First-principles data

* TiZn [Cmmm]: r2SCAN calculated density 6.184 g/cc, average nearest-neighbour interatomic distance 2.703 angstrom, a 4.413 angstrom, unit cell dimension b 4.414 angstrom, length of lattice vector c 3.123 angstrom, average distance from the Zn site to its 12 nearest neighbors 2.842 angstrom